substitutional N on an O site near the amorphous Al2O3/amorphous InGa3Zn2O8 interface (2.5 Å into the amorphous InGa3Zn2O8 from interface 1, at a site bonded to 2 Ga + 2 Zn) was studied in HSE06 (remark: one site in one model; a metastable level; this method missed its lab check; includes rebonding), where its vertical level above valence band of amorphous InGa3Zn2O8 (charge 0 to -1) equals 3.26 eV, its relaxation energy after the vertical transition (charge 0 to -1) equals 1.61 eV, its vertical level above valence band of amorphous InGa3Zn2O8 (charge -1 to 0) equals 0.50 eV, its relaxation energy after the vertical transition (charge -1 to 0) equals 1.15 eV and its mass-weighted displacement ΔQ between the charge states (0/-1) equals 6.4 amu^½ Å.